Task: estimate the GGA-PBEsol result for the (100) surface of GaAlN2 (Pmn21) (9.5 Å film).
Answer: electron affinity χ 3.59 eV

Q: What does GGA-PBE give for the (010) face of Sb2SSeTe (#11) (slab thickness = 6.1 Å) (remark: doubtful: the cell's symmetry or starting geometry may have kept it from a lower structure)?
A: The electron affinity χ is 4.54 eV.